Cr₈C₅P₃ [C2] by r2SCAN meta-GGA → mean interatomic distance between phosphorus and its 9 nearest neighbouring atoms 2.265 Å, mean interatomic distance between carbon and its 9 nearest neighbouring atoms 2.232 Å